DFT results

Crystal & Symmetry & Case & Theory & Remark & Result & expt. \\
\hline
YRhAu2(1 0 0) & I4/mmm, No. 139 & 6.0-Å-thick slab & DFT (PBEsol) & - & γ_surf 1.83 J/m2 & - \\
Fe9Se4S4 & I4/mmm, No. 139 & - & DFT (PBEsol) & doubtful & net magnetization 0.53 μB/atom & - \\
Au2Ag2SnBi & I4mm, No. 107 & - & r2SCAN+SOC & - & mean density of states in a window of roughly ±0.4 eV centred on EF 0.333 states/eV per atom & - \\
K2SiP2 & Ibam, No. 72 & - & MACE-MPA-0+D3(BJ) (machine-learned potential) & - & volume 26.1 Å³ per atom & - \\
NbNiSn & F-43m, No. 216 & neutral Nb vacancy (VNb), 24-atom cell, chemical potentials of the pure elements & MS1 & doubtful: it includes the strain energy of another functional's geometry & formation energy -0.88 eV & - \\
RbMgMnCl6(1 0 0) & C2, No. 5 & 13.0-Å-thick slab & r2SCAN+rVV10 & - & computed electronic band gap 0.83 eV & - \\
Ta2Nb5 & I4/mmm & - & DFT (PBEsol) & - & lowest ω_opt(Γ) (< 0 if imaginary) 33.51 1/cm & - \\
In3AlAs2Sb2 & Amm2, No. 38 & Ge atom occupying an In lattice site (GeIn) (site 2 of 2), site fraction 1/12 & r2SCAN meta-GGA & doubtful & substitution energy 1.21 eV & - \\
SrAuAl4Ge2 & R-3m, No. 166 & - & rSCAN & - & mean density of states in a window of roughly ±0.4 eV centred on EF 0.181 states/eV per atom & - \\
AlGa2N3 & Cmc21 & (100) surface, 9.5 Å film & HSE06@PBE & - & IP 6.78 eV & - \\
Pt3TaTeSe7 & Pm, No. 6 & 2D form, layer count 1 & rVV10 & - & energy of cleavage 0.47 J/m2 & - \\
MgCdS2(0 1 0) & Pmc2_1, No. 26 & 14.1-Å-thick slab & PET-OMAD-S (machine-learned potential) & - & γ_surf 0.41 J/m2 & - \\
barium disilicide & P6/mmm, No. 191 & - & OFR2 & - & computed electronic band gap 0.00 eV & BaSi2 (orthorhombic, BaSi2 type, Pnma): band gap = 1.3 eV (300 K, indirect; one of two listed values) \\
nickel disilicide & I4/mmm, No. 139 & neutral Ni vacancy (VNi), -0.75% biaxial strain in the (001) plane, 24-atom supercell & DFT (PBEsol) & - & mean density of states in a window of roughly ±0.4 eV centred on EF 0.286 states/eV per atom & - \\
corundum-type indium(III) oxide & - & - & DD-r2SCANH & - & computed largest gap near EF 3.634 eV; computed electronic gap between occupied and empty levels 3.634 eV & band gap = 3.0 eV (corundum type, approximate) \\
Mg14CuBi & P-6m2, No. 187 & - & vdW-DF3-opt1 & - & mean density of states in a window of roughly ±0.4 eV centred on EF 0.430 states/eV per atom & - \\
ScZrRuFe & F-43m, No. 216 & - & r2SCAN meta-GGA & - & mean density of states in a window of roughly ±0.2 eV centred on EF 0.492 states/eV per atom; average electron speed at the Fermi level 5.622 10⁵ m/s & - \\
WAl3 & Pmm2, No. 25 & neutral W vacancy (VW), 32-atom supercell & r2SCAN meta-GGA & - & mean outward NN displacement Δr around the defect 0.003 Å; maximum atomic displacement in the host lattice 0.069 Å & - \\
CuIn & P6_3/mmc, No. 194 & Ge atom occupying an In lattice site (GeIn), site fraction 1/12 & HSE06 hybrid DFT & doubtful: a reported test of magnetic order or of stability may not show what is said of it & mean density of states in a window of roughly ±0.4 eV centred on EF 0.284 states/eV per atom & - \\
BaAg2GaGe & P4/nmm, No. 129 & - & DFT (PBEsol) & doubtful & mean density of states in a window of roughly ±0.2 eV centred on EF 0.495 states/eV per atom & - \\
In6NPAs4 & Pm, No. 6 & Te atom occupying an As lattice site (TeAs) (site 2 of 4), site fraction 1/8 & rMS-RPBEl & doubtful: it includes the strain energy of another functional's geometry & substitution energy 0.03 eV & - \\
TaCoCuAl(1 1 0) & F-43m, No. 216 & 4.2-Å-thick slab & HSE06 hybrid DFT & - & conduction band minimum below the vacuum level 4.50 eV & - \\
RhNbO4(0 0 1) & P2/c, No. 13 & 12.8-Å-thick slab & HSE06 hybrid DFT & - & computed smallest valence-to-conduction band gap at the same k-point 2.196 eV & - \\
Ba4SbTe2Cl(1 0 0) & I4/mmm, No. 139 & 13.7-Å-thick slab & HSE06 hybrid DFT & - & computed electronic band gap 1.31 eV & - \\